At the r2SCAN+U level, Ni₂MgBiO₆ in R3 shows a formation energy per atom of -1.4 eV per atom.
According to r²SCAN, AlTaMn₂ in P4/mmm has a formation energy per atom of -0.2 eV per atom.
According to r²SCAN, Al₃Rh₂FeTi₃ in P6̄2m has a formation energy per atom of -0.7 eV per atom.
According to r²SCAN, PuMgSr₂O₆ in P2₁/c has a formation energy per atom of -3.0 eV per atom.
According to r2SCAN+U+rVV10, CrKRb₂Br₆ in P2₁/c has a formation energy per atom of -1.6 eV per atom.
According to r²SCAN, Sr2RhGa6 in P-3m1 has a formation energy per atom of -0.5 eV per atom.
At the r²SCAN level, MgTi2CoIr2Ga2 in P-4m2 shows a formation energy per atom of -0.6 eV per atom.
According to r²SCAN, RuNi₃La₄ in Pmm2 has a formation energy per atom of -0.2 eV per atom.